First-principles data

compound & case & method & result \\
\hline
gas-phase ligand exchange Sn(CH3)4 + Si(CH3)3(N(CH3)2) → Sn(N(CH3)2)(CH3)3 + Si(CH3)4 & - & ωB97X-D3(BJ) & newly formed Sn–N bond distance in product 1 2.03 Å; Mayer's bond order for the new tin-nitrogen bond in the first-listed product 0.82; Hirshfeld partial charge on the Sn atom of the first product 0.56 e; length of the new silicon–carbon bond in the second reaction product 1.88 Å; MBO(Si–C) for the new bond in the second product 1.12; charge on the silicon centre in the second product by Hirshfeld partitioning 0.39 e \\
product-side complex of the gas-phase protolysis Sn(N(CH$_{3}$)$_{2}$)4 + HI = Sn(N(CH$_{3}$)$_{2}$)3I + HN(CH$_{3}$)$_{2}$ & multiplicity = 1 & ωB97X-D3(BJ) & scissile Sn–N bond distance 2.51 Å; Mayer bond order for the tin–nitrogen bond that undergoes cleavage in the reaction 0.32; scissile H–I bond distance 3.23 Å; Mayer bond order for the hydrogen–iodine bond that undergoes cleavage in the reaction 0.00; Sn–I distance (bond formed in the reaction) 2.69 Å; Mayer bond order for the tin–iodine bond established in the course of the reaction 0.95 \\